{"compound": "Ni12AlSb3", "space_group": "P4/mmm", "method": "r2SCAN meta-GGA", "E_form [eV/atom]": -0.18}
{"compound": "Y2Ni4CuAs3", "space_group": "P-4m2", "method": "r2SCAN meta-GGA", "shortest Ni–As bond length [Å]": 2.29, "shortest Ni–Cu bond length [Å]": 2.34, "shortest Y–As bond length [Å]": 3.04}
{"compound": "MnFeO3", "space_group": "Ibca", "method": "r2SCAN+U", "convex hull distance ΔE_hull [meV per atom]": 17, "ρ [g/cm³]": 5.00, "experimental value": "MnFeO3 (bixbyite, Ia-3): density 4.945 g/cm³"}
{"compound": "Sc2HfCo9", "space_group": "R-3m", "method": "r2SCAN meta-GGA", "E_form [eV/atom]": -0.18}
{"compound": "CaY2Zn", "space_group": "P4/mmm", "method": "r2SCAN meta-GGA", "volume-normalized absorption cross section of a small nanosphere in water (400–700 nm) [μm²/μm³]": 32, "volume-normalized absorption cross section of a small nanosphere in water (700–1350 nm) [μm²/μm³]": 5.8}
{"compound": "Hf2ZrIrCu2Al3", "space_group": "Amm2", "method": "r2SCAN meta-GGA", "average partial charge on hafnium by Bader partitioning [e]": 1.54, "average partial charge on zirconium by Bader partitioning [e]": 1.53, "average partial charge on iridium by Bader partitioning [e]": -4.20, "average partial charge on copper by Bader partitioning [e]": -2.33, "average partial charge on aluminum by Bader partitioning [e]": 1.42}
{"compound": "Bi2Ti3(PO4)6", "space_group": "R3", "method": "r2SCAN shifted to the HSE06 gap", "RI at 589 nm (polarization ⊥ c)": 1.93, "refractive index at 589 nm for light polarized along c": 1.94}
{"compound": "NiMn2O8", "space_group": "P-3", "method": "r2SCAN+U+rVV10", "total magnetic moment per atom [μ_B/atom]": 0.18}
{"compound": "Sr3MgTc2O9", "space_group": "P-3m1", "method": "r2SCAN meta-GGA", "average on-site plus induced spin moment μs per Tc [μB]": 1.65}
{"compound": "TaV2Sn", "space_group": "Ama2", "method": "r2SCAN meta-GGA", "E_form [eV/atom]": -0.09}
{"compound": "RbSbSeS", "space_group": "P-1", "method": "r2SCAN+rVV10", "volume per atom [Å3/atom]": 33.4}
{"compound": "Sr2CoWO6", "space_group": "P2_1/c", "method": "r2SCAN+U", "effective electron mass in the b direction [mₑ]": 2.3, "electron mass parallel to the c-axis [mₑ]": 2.3, "electron effective mass perpendicular to the bc plane [mₑ]": 5.1}
{"compound": "Bi(NO3)(SeO3)", "space_group": "C2/c", "method": "r2SCAN+rVV10", "volume per atom [Å3/atom]": 13.5}
{"compound": "CdZr4(PO4)6", "space_group": "R-3", "method": "r2SCAN shifted to the HSE06 gap", "RI at 589 nm (polarization ⊥ c)": 1.69, "refractive index at 589 nm for light polarized along c": 1.70}
{"compound": "LaYBi2", "space_group": "R-3m", "method": "r2SCAN+rVV10", "Bi-site Vzz [×10²¹ V/m²]": 0.11, "asymmetry parameter of the electric field gradient at Bi": 0.00, "magnitude of the Bi quadrupole coupling constant [MHz]": 1.10, "highest pure quadrupole resonance frequency of bismuth [MHz]": 0.184}
{"compound": "Cu3In3O8", "space_group": "P2_1/c", "method": "r2SCAN meta-GGA", "antiferromagnetic ordering temperature [K]": 68, "molecular-field ordering temperature [K]": 122, "Weiss constant θ [K]": -75, "width of the magnon spectrum [meV]": 95, "max. magnon speed [km/s]": 32, "minimum magnon velocity v_min [km/s]": 15}
{"compound": "Tl4PaNp3O12", "space_group": "R-3", "method": "r2SCAN+U", "on-site magnetic moment m_Np [μB]": 1.76}
{"compound": "DyPd2Ge2", "space_group": "I4/mmm", "method": "r2SCAN meta-GGA", "ρ × λ (worst axis) [×10⁻¹⁶ Ω m²]": 15.2}
{"compound": "InSnCl3", "space_group": "R3c", "method": "r2SCAN+rVV10 shifted to the HSE06 gap", "direct absorption onset at α = 1 μm⁻¹ [eV]": 3.83, "calculated optical absorption onset relative to Eg [eV]": 0.13, "direct absorption onset at α = 10 μm⁻¹ [eV]": 3.92, "α_dir(589 nm) [per μm]": 0.00, "theoretical maximum power conversion efficiency of a 0.5 μm thick solar cell from direct absorption [%]": 0.2}
{"compound": "Pd12In3Bi", "space_group": "P4/mmm", "method": "r2SCAN meta-GGA", "calculated fundamental gap including spin–orbit effects [eV]": 0.00}
{"compound": "RaFe2I8", "space_group": "P-1", "method": "r2SCAN+U+rVV10", "3d orbital population per Fe atom (occupied states)": 6.1, "occupied Fe 3d band center relative to the valence band maximum [eV]": -5.45, "5p orbital population per I atom (occupied states)": 5.5, "occupied I 5p band center relative to the valence band maximum [eV]": -1.35}
{"compound": "Ba2Fe2O5", "space_group": "Imma", "method": "r2SCAN+U", "mean Bader atomic volume of barium [Å3]": 22.5, "mean Bader atomic volume of iron [Å3]": 9.4, "mean Bader atomic volume of oxygen [Å3]": 13.7}
{"compound": "Li4Hg4In3", "space_group": "P2/m", "method": "r2SCAN meta-GGA", "real part of the relative permittivity at 633 nm": -19, "ε2 at 633 nm": 15}
{"compound": "C14H15N3", "space_group": "Cc", "method": "r2SCAN+rVV10", "E_form [eV/atom]": -0.04}